Formula  Space group  Method  Theoretical density [g/cm³]  Average distance from each atom to its closest neighbor [Å]  Unit-cell edge length a [Å]  Lattice parameter b [Å]  Cell length c [Å]  Interaxial angle β in the conventional cell [°]
MnScSi2Ti  #12  r²SCAN  4.439  2.429  9.590  3.912  9.298  119.0